Simulation summary

| Crystal | Symmetry | Case | Functional | Remark | Result |
|---|---|---|---|---|---|
| Ga<sub>2</sub>AlP<sub>2</sub>Sb (11-20) surface | P3m1 | film thickness 8.0 Å | GGA-PBE | doubtful: it includes the strain energy of another functional's geometry | surface energy 0.52 J/m² |
| Hg2Mg5ZnS4Se4 | P1 | - | PET-OMat-S+D3(BJ) (machine-learned potential) | - | bulk modulus 54 GPa |